Computed values

When InGa<sub>4</sub>AlN<sub>6</sub> [Cm] is calculated with SevenNet-l3i5 (machine-learned potential), the isotropic shear modulus μ (Hill approximation) is 86.11 GPa, the isotropic Young's modulus in the Voigt–Reuss–Hill (VRH) scheme is 220.2 GPa, the ν (Hill average) is 0.279, the empirical Vickers hardness estimate is 13.00 GPa, the polycrystalline longitudinal sound velocity is 6.994 km/s and the transverse wave speed c<sub>T</sub> in a polycrystalline solid is 3.874 km/s.
We ran PET-MAD-S 1.6 (machine-learned potential) on ZrWN [Cm] and found that its isotropic shear modulus μ (Hill approximation) is 108.1 GPa, its isotropic Young's modulus in the Voigt–Reuss–Hill (VRH) scheme is 282.2 GPa, its ν (Hill average) is 0.305, its polycrystalline longitudinal sound velocity is 5.751 km/s, its transverse wave speed c<sub>T</sub> in a polycrystalline solid is 3.046 km/s and its Debye temperature from elastic constants is 423.3 K.